- zinc-blende beryllium monosulfide in F-43m, uniaxial strain ∥ [001]: +2%: HSE06 calculated band-gap energy 4.1 eV; vs experiment: unstrained BeS (F-43m): band gap 5.5 eV
- trigonal InGa2TeSe2 in P3m1: r2SCAN+D3(BJ) atomic volume 28 A^3/atom
- Nb2Mo3Al in R-3m: PET-OMat-S (machine-learned potential) heat of formation -0.1 eV atom⁻¹
- rhombohedral NaMg4Sb3 in R-3m: r2SCAN direction-averaged lattice contribution to the thermal conductivity at 300 K 1.722 W/(m·K), κ_lat ⊥ c at 300 K 2.156 W/(m·K), κL,c(300 K) 0.854 W/(m·K), directionally averaged lattice thermal conductivity at 300 K without isotope scattering 1.736 W/(m·K)